Calculated properties

Crystal & Space group & Functional & Remark & Excess enthalpy over a mechanical mixture of Pm W₃MoS₄Se₄ and Pm W₃MoS₄Te₄ [meV atom⁻¹] \\
\hline
W3MoS4Te2Se2 & Pm & LDA & doubtful: it includes the strain energy of another functional's geometry & -1.269 \\